Computed values

The band of the antisymmetric C-H stretch of CH3 bonded to C (2 modes per cell) at the reacting site after the step O-SiMe3* + ZnEt2 → O-ZnEt* + SiMe3Et (earlier: SiMe3(NMe2) binds at O-H and loses NMe2 as HNMe2) on α-cristobalite SiO2(101) with 4.9 single silanols per nm² (1.6 nm² cell) was studied in DFT-PBEsol (remark: not checked against measurements; the product may have lower forms; rough, from few k-points), where its infrared intensity (per cell, summed over both in-plane directions) equals 16 km/mol.